formula  symmetry  method  unscreened plasma frequency [eV]  Fermi-surface rms average of v_F [×10⁵ m/s]  figure of merit ρ_0λ [×10⁻¹⁶ Ω m²]  lowest plasma frequency ω_p [eV]  ω_p,max [eV]  figure of merit ρλ along the optimal transport axis [×10⁻¹⁶ Ω m²]
Mg2Pd3Al5  Cmc21  r²SCAN  4.40  6.39  17.3  3.15  5.42  12.1
BaCoSn  P4/nmm  r²SCAN+rVV10  2.36  2.97  27.9  1.11  2.79  20.3
Zr3Pd2CuZn3  P-62m  r²SCAN  3.27  3.33  16.7  2.18  4.74  8.69
ErPtGe  Pnma  r²SCAN  4.10  5.68  17.7  3.51  4.98  11.8
CuIn2Ga8  P4/mmm  r²SCAN  7.75  11.2  9.71  5.51  8.66  8.00
TaNb3Ni2  Fmm2  r²SCAN  3.80  2.81  10.2  3.43  4.29  8.45
LaIrIn  P-62m  r²SCAN  3.09  3.08  17.9  2.69  3.75  12.1
Sr2CaTaO6  C2/m  r²SCAN  0.86  0.85  61.8  0.74  0.98  48.7
Ta4Nb5Mo  P4/mmm  r²SCAN  7.51  5.70  5.30  6.33  8.04  4.57
IrNb3S6  P6322  r²SCAN  1.64  2.87  57.0  1.46  1.97  41.7
Eu3InP3  Pnma  r²SCAN+rVV10  0.62  1.42  221  0.42  0.89  121
Ba5CaAu4  C2/m  r²SCAN  2.15  3.35  37.7  1.97  2.39  30.0
La8Co3Ru  Cm  r²SCAN  1.87  2.36  35.9  1.63  1.99  31.7
Nb2ZnIn  P4/mmm  r²SCAN  5.12  6.99  14.0  3.80  5.66  12.0
La2Au3SnGe4  P-4m2  r²SCAN  3.94  5.65  20.0  2.37  4.52  16.0
Ca3AlSi3  C2/m  r²SCAN  1.60  2.92  61.9  1.32  1.88  47.3
hexagonal TbPdAl  -  r²SCAN  3.71  4.11  15.5  2.91  4.93  9.11
Ca8Ga2Al  Immm  r²SCAN  1.82  3.60  56.6  1.53  2.14  38.1
Ba2GaTe  Cmcm  r²SCAN+rVV10  0.37  1.91  834  0.11  0.50  526
HfZr3As4  P3m1  r²SCAN  2.95  4.46  27.6  2.25  3.24  23.7
La5RuTe2  Pbam  r²SCAN+rVV10  1.98  2.71  35.8  1.56  2.42  24.4
Y8IrGa2  C2/m  r²SCAN  1.72  2.21  39.4  1.60  1.89  34.6
V4CrNi  P4/mmm  r²SCAN  3.41  2.48  12.1  3.11  3.55  11.5
Sc3Ru2Si3  Cmcm  r²SCAN  2.24  2.97  31.3  1.56  2.95  19.1